Computed values

We ran TASK on interstitial O near the interface of amorphous Al2O3 on amorphous InGaZnO4 (0.5 Å into the amorphous InGaZnO4 from interface 1, bonded to 1 O at charge +2, bonded to 2 Ga + 1 Zn at charge -2) (remark: one site in one model; shallow levels aren't counted; includes a wider rearrangement of the stack; the defect moves or rebonds away from this site) and found that its thermodynamically stable charge state with E_F at the valence band maximum of amorphous InGaZnO4 is 2 e and its thermodynamically stable charge state for E_F at the a-InGaZnO4 CBM is -2 e. We ran HSE on interstitial O near the interface of amorphous SiO2 on amorphous InGaZnO4 (3.2 Å into the amorphous InGaZnO4 from interface 2, bonded to 2 In + 1 O at charge +1, bonded to 3 In + 1 Zn at charge -2) (remark: one site in one model; shallow levels aren't counted; includes a wider rearrangement of the stack) and found that its thermodynamically stable charge state with E_F at the valence band maximum of amorphous InGaZnO4 is 1 e and its thermodynamically stable charge state for E_F at the a-InGaZnO4 CBM is -2 e.